| Crystal | Space group | System | Functional | Remark | Result |
|---|---|---|---|---|---|
| Ga2AsSb | R3m | ε_biax = -1% in the (10-10) plane | DFT-LDA | - | density of states within about 0.2 eV of the Fermi energy 0.031 states/eV per atom |
| Sc4TiSe3 | Cmmm | - | MS2 | not the ground state | density of states within about 0.2 eV of the Fermi energy 0.652 states/eV per atom; DOS spin polarization near EF 3.03 %; largest local spin magnetic moment μ_spin 1.658 Bohr magnetons |